Calculated properties

At the r2SCAN+rVV10 level, EtNH2 adsorbed on amorphous Al2O3 with 7.2 OH per nm² (coverage 0.90 per nm², intact) (remark: not checked against measurements; one small patch, and a learned potential made the glass; the surface is metastable, as it has a lower form) shows an adsorption energy, negative when adsorption is favourable of -1.48 eV.

At the ωB97M-V//ωB97X-D3(BJ) level, the GeH₂⁺ (weakly bound cluster of fragments) + AsH₃ + 2e⁻ product channel of electron collisions with GeH₂(AsH₃) in the gas phase (remark: not checked against measurements) shows a thermodynamic threshold (T = 0 K) of 9.34 eV.

At the RPBE//rev-vdW-DF2 level, breakdown of CH₂NC already adsorbed on Al/Ir-terminated IrAl(110) into CH₂* and CN* (remark: not checked against measurements) shows a reaction energy relative to isolated adsorbed species, without coadsorbate interactions of 0.06 eV.

At the r²SCAN level, an O atom (bonded to 4 Zn; 3.11 Å from the defect) at an O vacancy (charge 0; the missing O was bonded to 1 In and 3 Zn; nearest metals Zn at 1.7 Å, Zn at 1.8 Å, Zn at 2.1 Å, In at 2.2 Å and Zn at 2.9 Å) in amorphous indium-zinc oxide (1:5 In:Zn) (remark: such values missed their lab check; a learned potential made the glass; it may ionize in a larger cell) shows a C_Q (e²qQ/h) of ¹⁷O of 2.55 MHz and an EFG asymmetry parameter η of 0.79.

At the r2SCAN+rVV10 level, ruthenium (0001) surface, bare before adsorption, with 23.8 × 10¹⁴ H atoms/cm² adsorbed (0.76 nm² cell) shows a ⟨Q_Bader⟩ for added H bound to 3 Ru at an fcc site of -0.22 e and a mean bond length d_H–Ru of an fcc-site H adatom bonded to 3 Ru of 1.865 Å.

At the ωB97M-V without VV10//ωB97X-D3(BJ) level, gaseous Ir(CO) (name: carbonyliridium) (remark: not checked against measurements) shows a static electronic polarizability (α_xx + α_yy + α_zz)/3 of 8.48 Å3.

At the LDA level, polar orthorhombic (Pca21) Hf0.25Zr0.75O2 with uncompensated vacancies on 3.12% of the O sites (stress-free, one quasi-random Zr24Hf8O62 cell, uniform polarization reversal with oxygen crossing the cation planes, through Pbcm) (remark: the same calculation in r2SCAN+rVV10 missed its lab check; real films switch at far lower fields) shows an intrinsic coercive field from the maximum slope of the switching path, forward of 13.5 MV/cm and an intrinsic coercive field from max. dE/dP along the path, backward switching of 13.1 MV/cm.

According to r2SCAN+rVV10, tetrakis(dimethylamido)hafnium adsorbed on a full inhibitor layer of (dimethylamino)trimethylsilane (bound by SiMe3(NMe2) + H* → SiC3H9* + C2H7N; 2.0 per nm²), less one molecule per cell, on OH/NH-covered β-Si₃N₄(0001), with 6.0 OH nm⁻² and 6.0 NH nm⁻² (1.50 nm² cell) (remark: the slab has a lower form) has a shortest distance from the molecule's N to the surface's H of 1.61 Å, a shortest distance from the molecule's Hf to the surface's O of 2.31 Å, a Hf height of the precursor above the pristine layer's top heavy atom of 0.0 Å and a net Bader charge of the adsorbed molecule of 0.10 e.

At the optB88-vdW//rev-vdW-DF2 level, splitting of chemisorbed HCN into adsorbed CN and a hydrogen adatom on Si-terminated Mo₃Si(110) (remark: the same calculation in rev-vdW-DF2 missed its lab check) shows a transition-state energy relative to the adsorbed reactant of 0.95 eV and a transition-state level on the energy profile, with the gas-phase reactant as zero of -0.49 eV.

At the ωB97M-V//ωB97X-D3(BJ) level, the gas-phase ligand-exchange reaction HfF₄ + SiH₂Cl₂ → HfHF₃ + SiHCl₂F (remark: not checked against measurements) shows a molar reaction enthalpy Δ_rH at T = 298 K of 67.0 kJ/mol, a ΔG of reaction at 100 °C and 1 bar of 61.3 kJ/mol, a ΔG of reaction at 200 °C and 1 bar of 59.7 kJ/mol, a ΔG of reaction at 300 °C and 1 bar of 58.1 kJ/mol and a ΔG of reaction at 400 °C and 1 bar of 56.5 kJ/mol.

At the RPBE level, off-center P on Ti's site in TiSi (space group Pnma) (remark: not checked against measurements) shows a ΔE_f relative to the most stable P site (Ti-rich limit set by E_f = 0 for a native defect) of 6.37 eV, a ΔE_f relative to the most stable P site (Si-rich limit set by E_f = 0 for a native defect) of 0.00 eV and a relative formation energy of P (most stable site = 0) at chemical potentials midway between the two limits of 3.18 eV.

According to optB86b-vdW, a bilayer of WSSe (S-W-Se from the bottom) on MoSSe (S-Mo-Se from the bottom) in AbA BaB stacking (sites lettered from the bottom, anions in capitals, strained to a common lattice) (remark: not checked against measurements) has an E_v vs. top-surface vacuum level of -4.647 eV and a CBM energy referenced to the top-surface vacuum level of -3.531 eV.

According to r2SCAN+rVV10//rev-vdW-DF2, the MoF₅* + Zn* → MoF₄* + ZnF* step on the (110) surface of Mo (remark: the same calculation in rev-vdW-DF2 missed its lab check; only an estimate, as no saddle converged) has an E_act vs. separately adsorbed reactants of 0.47 eV.

At the PBEsol on r2SCAN+rVV10 geometries level, a substrate-free HfO₂ film with a thickness of 6 cation layers, cut parallel to the (001) plane of the polar Pca21 crystal (polar axis c, with 1 × (NH2⁻ added on the positive face and H⁺ added on the negative face) per 26 Å² cell) (remark: not checked against measurements; rough, as the bare film leaves this phase) shows a reaction energy ΔE per +/− charge pair deposited on the surfaces of the adsorbate-free slab, with NH₃ as reactant (negative if downhill) of -0.259 eV.

According to PBE0-D3(BJ)/SMD//B3LYP-D4, the aqueous cleavage of the Si-Si bond of Si(OH)F-Si on an edge of a ten-atom cage cut from silicon and capped with H, as on a (100) face (a cluster model of silicon) by F⁻ (3 further explicit waters, etchant at 1 mol/L, associative path) (remark: this method missed its lab check; in ωB97M-V/SMD it lies below a neighboring minimum, so is no barrier from that side) has a relative Gibbs energy of TS1 (Si-F formation, 25 °C, separated reactants taken as zero) of 27.8 kJ/mol.

At the GGA-PBEsol level, Ti on the Al sublattice at the Σ5 (310)[001] symmetric tilt GB of Cu3Au-type Al₃Sc (one solute atom per 1.06 nm²) (remark: not checked against measurements) shows a Rice-Wang change in cleavage work per impurity atom (negative when embrittling), impurity at its minimum-energy site on either cleaved surface of 0.83 eV.

At the r²SCAN level, interstitial oxygen next to interstitial oxygen in A-La₂O₃ (in its lowest form at each charge) (remark: not checked against measurements) shows a relaxation volume at charge -4, Fermi level at the top of the valence band of 30.2 Å3, a relaxation volume (charge state -4, electron reservoir at the CBM) of 29.0 Å3, a gradient of formation energy against tensile biaxial strain, (001) plane, charge -4, p-type limit (E_F at VBM) of -380 meV/%, a rate of change of the formation energy with uniaxial-stress tensile strain along [100], q = -4, Fermi energy at the valence band edge, lowest value over orientations of -108 meV/% and an upper limit over orientations of the formation energy vs. tensile strain slope, uniaxial stress along [100], charge -4, Fermi energy at the valence band edge of -1 meV/%.

According to HSE06, a vacancy on the oxygen sublattice next to a vacancy on the oxygen sublattice in ZnO (charge +1, spin 1/2, about C1 symmetry, nucleus: O with 4 Zn at 1.94 to 1.99 Å, 1.94 Å from the atom with the most spin, mean of 2 alike) (remark: this charge is never the stable one) has a Fermi contact hyperfine coupling a_iso of ¹⁷O of -19.1 MHz, a ¹⁷O dipolar hyperfine coupling T (A∥ = a_iso + 2T) of -4.01 MHz, an oxygen-17 quadrupole coupling constant (QCC) of -0.90 MHz, an EFG asymmetry parameter η of 0.16, an integrated spin magnetization in the atom's Voronoi volume of 0.026 electrons and a s-projected spin magnetization within the atom's PAW sphere of 0.002 electrons.

According to PBE0-D3(BJ)//ωB97X-D3(BJ), the gas-phase dissociative electron attachment e⁻ + Ti(vinyl)(OMe)3 → Ti(vinyl)(OMe)2 + OCH3⁻ (remark: not checked against measurements) has a thermodynamic threshold (T = 0 K) of 2.73 eV.

At the GGA-PBEsol level, polar orthorhombic HfO₂ (space group 29) with cation-site Ca at 3.12% and compensating O vacancies on 1.56% of the O sublattice ((111) film at -1% biaxial strain, one quasi-random Hf31CaO63 cell) (remark: not checked against measurements) shows a lattice parameter a of 5.209 Å, a b of 5.006 Å and a unit-cell parameter c of 5.046 Å.

At the transition-state theory with Eckart tunneling on ωB97M-V//ωB97X-D3(BJ) level, the gas-phase oxidative addition of CH₃OH to Rh(acac) to form RhH(CH₃O)(acac) (acac: acetylacetonate) (remark: this method missed its lab check on rates; a ground state's spin is unsure; needs a change of spin, so may be far slower; may be far slower at low pressure) shows a common logarithm of the limiting high-pressure reaction probability per collision via the singlet route at 100 °C of -6.3, a common logarithm of the limiting high-pressure reaction probability per collision via the singlet route at 200 °C of -6.3, a common logarithm of the limiting high-pressure reaction probability per collision via the singlet route at 300 °C of -6.3 and a common logarithm of the limiting high-pressure reaction probability per collision via the singlet route at 400 °C of -6.2.

At the r²SCAN level, polar orthorhombic HfO₂ (space group 29) with cation-site Mg at 3.12% and compensating O vacancies on 1.56% of the O sublattice ((001) film at +2% biaxial strain, one quasi-random Hf31MgO63 cell) (remark: not checked against measurements) shows a lattice parameter a of 5.344 Å, a b of 5.128 Å and a unit-cell parameter c of 5.017 Å.

According to r2SCAN+rVV10, Gd-doped wurtzite AlN with Gd on 16.7% of cation sites ((0001) film at -3% biaxial strain, one quasi-random Al40Gd8N48 cell, single domain) has a clamped-ion term e33^(0) of -0.69 C/m2, an e33^int of 1.69 C/m2 and an elastic stiffness coefficient C33, clamped-ion contribution of 455 GPa.

According to r2SCAN+rVV10, the reaction GaH(g) + H* → GaH2* (insertion in a surface bond) at a surface Al atom on H-terminated AlN(0001) (H on three top atoms in four, 1.00 nm² cell) has a difference in zero-point energy between the transition state and the adsorbed state of -0.05 eV, a zero-point correction to E_TS, with the separated reactants as the zero of energy of 0.08 eV, a ZPE(adsorbed state before reaction) − ZPE(separated reactants) of 0.13 eV and a zero-point energy correction to the reaction energy from the separated reactants to the product of 0.13 eV.